Computed values

TiCoGe (space group P-62m); DFT (r2SCAN); largest on-site spin moment (sphere-integrated) 1.17 Bohr magnetons
FeRhAs4 (space group P2/m); DFT (r2SCAN); occupation n_4p per As atom 3.4; E_F-referenced center of mass of the occupied As 4p partial DOS -3.78 eV
NbWNi6 (space group Pmm2); DFT (r2SCAN); L* 82; redness (a*) 1; CIELAB b* (+ yellow, − blue) -1; CIELAB chroma C* 2
LiPaBr5 (space group C2/c); r2SCAN+rVV10; net spin moment 0.0 Bohr magnetons per atom
CaCuAgSi2 (space group I-4m2); DFT (r2SCAN); occupation n_3d per Cu atom 9.7; E_F-referenced center of mass of the occupied Cu 3d partial DOS -3.24 eV; occupation n_4d per Ag atom 9.7; E_F-referenced center of mass of the occupied Ag 4d partial DOS -5.77 eV; occupation n_3p per Si atom 3.5; E_F-referenced center of mass of the occupied Si 3p partial DOS -3.08 eV
LiBaAgGeS4 (space group I-4); DFT (r2SCAN); n-type DOS effective mass 0.48 mₑ; conduction band effective density of states N_c at 300 K 8.3e+18 per cm³; ΔE to next CB 1.93 eV; m_h* 0.92 mₑ; hole density-of-states effective mass 0.89 mₑ; effective valence band density of states (300 K) 2.1e+19 per cm³
CoMn2S4 (space group C2/m); DFT (r2SCAN); ω_p 2.24 eV; Fermi velocity v_F (rms) 2.94 ×10⁵ m/s; ρ_0 × λ 31.5 ×10⁻¹⁶ Ω m²; minimum plasma frequency 1.56 eV; largest intraband plasma frequency 2.53 eV; ρλ product along the best axis 25.1 ×10⁻¹⁶ Ω m²
Ag2HgSnTeSe3 (space group Cm); hybrid DFT (HSE06); computed energy band gap 0.3 eV
SrCaInSn (space group F-43m); DFT (r2SCAN); bare intraband plasma frequency ħω_p 5.75 eV; lowest-energy plasmon 11.12 eV; plasmonic figure of merit −ε′/ε″ at 633 nm 0.87; solar absorptance of an opaque sample 33 %; T_lum (film thickness 10 nm) 43 %; absorptive part ε_2 of the interband dielectric function averaged from 800 to 2500 nm 19
MgZn3 (space group R-3m); DFT (r2SCAN); C11 132 GPa; C12 55.3 GPa; C13 41.7 GPa; C33 160 GPa; C44 29.9 GPa; C14 8.7 GPa
NiIn(BO3)2 (space group P-1); r2SCAN+U; largest on-site spin moment (sphere-integrated) 1.12 Bohr magnetons
Y3AsO7 (space group Cmcm); r2SCAN shifted to the HSE06 gap; direct absorption edge (α = 1 μm⁻¹) 5.13 eV; computed absorption threshold measured from the band-gap energy 0.53 eV; direct absorption edge (α = 10 μm⁻¹) 5.72 eV; α_dir(589 nm) 0.00 per μm; limiting efficiency of a 0.5-micrometre-thick solar cell based on the direct absorption spectrum 0.0 %
BaInCr2O8 (space group P-3); r2SCAN+U; occupation n_3d per Cr atom 3.9; E_F-referenced center of mass of the occupied Cr 3d partial DOS -5.75 eV; occupation n_2p per O atom 4.8; E_F-referenced center of mass of the occupied O 2p partial DOS -4.48 eV
C13H16N4O5 (space group Cc); r2SCAN+rVV10; E_hull 166 meV/atom; cohesive energy per atom 4.86 eV atom⁻¹; mass per unit volume 1.61 g/cm³
SrGe7N10 (space group Pc); hybrid DFT (HSE06); computed energy band gap 3.7 eV
CsCrP2Se2S5 (space group C2); r2SCAN+rVV10; closest P–S contact distance 2.02 Å; closest P–Se contact distance 2.18 Å; closest Cr–S contact distance 2.42 Å; closest Cs–S contact distance 3.48 Å
CaRu2Sn2B (space group P4/mmm); DFT (r2SCAN); 3d-projected local density of states at the Fermi level per eV per calcium atom 0.40; 4d-projected local density of states at the Fermi level per eV per ruthenium atom 0.39; 5s-projected local density of states at the Fermi level per eV per tin atom 0.030; 5p-projected local density of states at the Fermi level per eV per tin atom 0.24; 2p-projected local density of states at the Fermi level per eV per boron atom 0.043
Pd6BeSb2 (space group P-62m); DFT (r2SCAN); bare intraband plasma frequency ħω_p 4.21 eV; lowest-energy plasmon 16.62 eV; solar absorptance of an opaque sample 41 %; T_lum (film thickness 10 nm) 24 %; spectral width of the hyperbolic regime 0.00 eV; absorptive part ε_2 of the interband dielectric function averaged from 800 to 2500 nm 35
K3MnCr2S6 (space group C2/m); DFT (r2SCAN); formation energy -1.2 eV atom⁻¹
Ta5W3 (space group P4/mmm); DFT (r2SCAN); occupation n_5d per Ta atom 4.0; E_F-referenced center of mass of the occupied Ta 5d partial DOS -1.97 eV; occupation n_5d per W atom 5.0; E_F-referenced center of mass of the occupied W 5d partial DOS -2.01 eV
WMo3Cr4 (space group Pmmm); DFT (r2SCAN); cell volume per atom 14 Å^3/atom
Pt5Cu (space group C2/m); DFT (r2SCAN); C46 7.8 GPa
La3Au2Al7 (space group R-3m); DFT (r2SCAN); closest Au–Al contact distance 2.66 Å; distance between nearest aluminum atoms 2.78 Å; closest La–Au contact distance 3.30 Å; closest La–Al contact distance 3.32 Å
Sc3IrCu2 (space group P-3m1); DFT (r2SCAN); closest Sc–Cu contact distance 2.77 Å; closest Sc–Ir contact distance 2.77 Å
patronite VS4; r2SCAN+rVV10; principal EFG component V_zz at the V site -2.15 ×10²¹ V/m²; η_Q(V) 0.74; absolute value of the nuclear quadrupole coupling constant of vanadium 2.70 MHz; highest V NQR frequency 0.545 MHz
Ba3Au3P2 (space group Cmcm); r2SCAN+rVV10; density of states at the Fermi level 0.31 per eV per atom
Ba2Pt4GaGe3 (space group P-4m2); DFT (r2SCAN); density of states at the Fermi level 0.58 per eV per atom
HfTiInC (space group P-3m1); DFT (r2SCAN); E_F-referenced center of mass of the occupied In 5p partial DOS -2.66 eV; occupation n_2p per C atom 3.3; E_F-referenced center of mass of the occupied C 2p partial DOS -3.51 eV
C19H14IN (space group P-1); r2SCAN+rVV10; energy separation ΔE to the next valence band 0.18 eV
Pd2Zn3Al (space group C2/c); DFT (r2SCAN); K_0 143 GPa
CsAl3S5 (space group P2_1/c); r2SCAN+rVV10; computed E_g (direct) 4.29 eV
K2Tl3InCl6 (space group C2/m); r2SCAN+rVV10; cell volume per atom 31 Å^3/atom